First-principles data

r²SCAN run on Pd2Al3 in P-3m1, D513 structure, in shear on (11-20) along [0001], other stresses relaxed (remark: the indices depend on the axes' setting, which may be turned 180° about c from the usual one) finished: separation of the neighboring aluminum atoms pulled apart most when sheared to 17.5% strain = 3.329 angstrom, separation of the neighboring aluminum atoms pulled apart most when sheared to 18.4% strain = 3.388 angstrom, separation of the neighboring aluminum atoms pulled apart most when sheared to 19.2% strain = 3.519 angstrom, separation of the neighboring aluminum atoms pulled apart most when sheared to 21% strain = 4.009 angstrom